Rh_Cu in CuAl₂ in I4/mcm was studied in RPBE + defect scattering theory (remark: not checked against measurements), where its direction-averaged residual resistivity per atomic percent in the dilute limit equals 3.11 μΩ cm per at.%. Within RPBE + defect scattering theory, interstitial vanadium in Al₃V in I4/mmm (D0₂₂ phase) (remark: not checked against measurements; only the initial slope, as a whole at.% may add far less; may not be converged with the cell's size; a host atom left its site as it relaxed) is found to have a direction-averaged residual resistivity per atomic percent in the dilute limit of 304 μΩ cm per at.%. Nb_Si in MoSi₂ in I4/mmm was studied in RPBE + defect scattering theory (remark: not checked against measurements; only the initial slope, as a whole at.% may add far less; may not be converged with the cell's size), where its direction-averaged residual resistivity per atomic percent in the dilute limit equals 30.5 μΩ cm per at.%. Within PBEsol + defect scattering theory, Pd on Al's site in RuAl in Pm-3m (remark: not checked against measurements) is found to have a residual resistivity increase per at.% of defects, dilute limit of 7.26 μΩ cm per at.%.